crystal & case & functional & remark & log10 of the equilibrium fractional coverage by the intact molecule, ignoring reactions (250 °C) \\
\hline
amorphous HfO2 with 6.7 OH per nm² & tetrakis(dimethylamido)hafnium adsorbed on a full inhibitor layer of imidazole (bound by imidazole + OH* → C3H3N2* + H2O; 3.3 per nm²), less one molecule per cell,, 1.19 nm² cell, gas at 10 Pa & transition-state theory on ωB97M-V//r²SCAN+rVV10 & not checked against measurements; a better pose may have been missed; one patch of a glass that a learned potential made; with estimated vibrations & -2.4 \\